{"formula": "BaO₆SrTi₂", "sg": "Imm2, No. 44", "case": "-1.5% (001) biaxial strain", "xc": "MACE-MPA-0 (machine-learned potential)", "total energy per atom referenced to zero strain [meV/atom]": 6.265, "mean biaxial stress (tension positive) [GPa]": -5.330}
{"formula": "AgLiNb₂O₆", "sg": "R3, No. 146", "case": "+1.2% (0001) biaxial strain", "xc": "PET-OMAD-S (machine-learned potential)", "total energy per atom referenced to zero strain [meV/atom]": 3.210, "mean biaxial stress (tension positive) [GPa]": 3.491}
{"formula": "WMoGeSi3", "sg": "Amm2", "case": "-2.25% uniaxial strain along [010]", "xc": "GGA-PBE", "total energy per atom referenced to zero strain [meV/atom]": 9.590, "uniaxial stress (+ tensile, − compressive) [GPa]": -9.908}
{"formula": "Zr3HfO8", "sg": "Amm2", "case": "+0.75% biaxial strain in the (001) plane", "xc": "MACE-MPA-0+D3(BJ) (machine-learned potential)", "total energy per atom referenced to zero strain [meV/atom]": 2.143, "mean biaxial stress (tension positive) [GPa]": 3.958}
{"formula": "Co₃Fe₂Ni₃", "sg": "Pmc2₁, No. 26", "case": "under +3.6% shear between [001] and [010]", "xc": "EAM (force field)", "total energy per atom referenced to zero strain [meV/atom]": 1.083, "τ_shear [GPa]": 0.910}
{"formula": "Cu2InGaO4", "sg": "P-3m1", "case": "+2% biaxial strain in the (10-10) plane", "xc": "PET-MAD-S 1.6 (machine-learned potential)", "total energy per atom referenced to zero strain [meV/atom]": 9.112, "mean biaxial stress (tension positive) [GPa]": 5.865}
{"formula": "Mo₃N₄W", "sg": "P6₃mc, No. 186", "case": "-2% (0001) biaxial strain", "xc": "PET-MAD-S 1.6 (machine-learned potential)", "total energy per atom referenced to zero strain [meV/atom]": 12.07, "mean biaxial stress (tension positive) [GPa]": -10.12}
{"formula": "MoN₅Ti₄", "sg": "C2/m, No. 12", "case": "-2% (001) biaxial strain", "xc": "GFN1-xTB (tight binding)", "total energy per atom referenced to zero strain [meV/atom]": 7.977, "mean biaxial stress (tension positive) [GPa]": -6.843}
{"formula": "orthorhombic Ag2SO4", "sg": "Fddd", "case": "-2% biaxial strain in the (100) plane", "xc": "PET-OMAD-S+D3(BJ) (machine-learned potential)", "total energy per atom referenced to zero strain [meV/atom]": 3.010, "mean biaxial stress (tension positive) [GPa]": -1.851}
{"formula": "MgO₂Zn", "sg": "R-3m, No. 166", "case": "ε = -3% along [0001], all other strain components zero", "xc": "GGA-PBEsol", "total energy per atom referenced to zero strain [meV/atom]": 9.116, "uniaxial stress (+ tensile, − compressive) [GPa]": -9.959}
{"formula": "tetragonal O₃PbTi", "case": "-0.5% (001) biaxial strain", "xc": "GGA-PBE", "total energy per atom referenced to zero strain [meV/atom]": 0.343, "mean biaxial stress (tension positive) [GPa]": -0.805}
{"formula": "GeSi", "sg": "P-6m2, No. 187", "case": "-0.8% (0001) biaxial strain", "xc": "MACE-MPA-0 (machine-learned potential)", "total energy per atom referenced to zero strain [meV/atom]": 1.630, "mean biaxial stress (tension positive) [GPa]": -1.514}
{"formula": "SnGeBi4Te8", "case": "sheet, -1% uniaxial strain in its plane, at right angles to a shortest lattice vector", "xc": "GGA-PBEsol", "total energy per atom referenced to zero strain [meV/atom]": 0.591, "2D uniaxial stress σ (positive in tension) [N/m]": -0.753}
{"formula": "omega-phase Ti", "case": "+3% (10-10) biaxial strain", "xc": "GFN1-xTB (tight binding)", "total energy per atom referenced to zero strain [meV/atom]": 23.40, "mean biaxial stress (tension positive) [GPa]": 6.029}
{"formula": "ilmenite LiNbO₃", "case": "-2.25% equibiaxial strain in (0001), other strain components zero", "xc": "PET-OMAD-S (machine-learned potential)", "total energy per atom referenced to zero strain [meV/atom]": 11.25, "mean biaxial stress (tension positive) [GPa]": -7.578}
{"formula": "Ga2SeS", "sg": "P-6m2", "case": "+2% uniaxial strain along [1-100], other dimensions held", "xc": "PET-OMAD-S+D3(BJ) (machine-learned potential)", "total energy per atom referenced to zero strain [meV/atom]": 2.791, "uniaxial stress (+ tensile, − compressive) [GPa]": 2.007}
{"formula": "HfMg₄O₈Si", "sg": "C2/m, No. 12", "case": "uniaxial strain ε = -1% along [010]", "xc": "SCAN", "total energy per atom referenced to zero strain [meV/atom]": 0.673, "uniaxial stress (+ tensile, − compressive) [GPa]": -1.877}
{"formula": "Pb2HfTiO6", "sg": "P4mm", "case": "+1.5% biaxial strain in the (100) plane", "xc": "MACE-MPA-0 (machine-learned potential)", "total energy per atom referenced to zero strain [meV/atom]": 3.766, "mean biaxial stress (tension positive) [GPa]": 2.794}
{"formula": "MoVS4", "case": "sheet, +1.6% uniaxial strain in its plane, at right angles to a shortest lattice vector", "xc": "SevenNet-l3i5 (machine-learned potential)", "total energy per atom referenced to zero strain [meV/atom]": 2.059, "2D uniaxial stress σ (positive in tension) [N/m]": 1.420}
{"formula": "MoS₄W", "case": "2D slab, under an in-plane biaxial strain of -0.5%", "xc": "GGA-PBE", "total energy per atom referenced to zero strain [meV/atom]": 1.014, "avg. in-plane σ_2D (tension > 0) [N/m]": -0.905}
{"formula": "Ni6MoSi6", "sg": "P6/mmm", "case": "-1.2% biaxial strain in the (0001) plane", "xc": "MACE-MPA-0 (machine-learned potential)", "total energy per atom referenced to zero strain [meV/atom]": 4.745, "mean biaxial stress (tension positive) [GPa]": -5.570}
{"formula": "anatase TiO2", "sg": "I41/amd", "case": "+2% uniaxial strain along [001]", "xc": "GFN1-xTB (tight binding)", "total energy per atom referenced to zero strain [meV/atom]": 0.899, "uniaxial stress (+ tensile, − compressive) [GPa]": 1.400}
{"formula": "gahnite (Al₂O₄Zn)", "case": "-1.5% (001) biaxial strain", "xc": "GGA-PBE", "total energy per atom referenced to zero strain [meV/atom]": 3.912, "mean biaxial stress (tension positive) [GPa]": -4.134}
{"formula": "Mn₄N", "sg": "Pm-3m, No. 221", "case": "+2.4% equibiaxial strain in (111), other strain components zero", "xc": "PET-OMat-S (machine-learned potential)", "total energy per atom referenced to zero strain [meV/atom]": 13.06, "mean biaxial stress (tension positive) [GPa]": 6.879}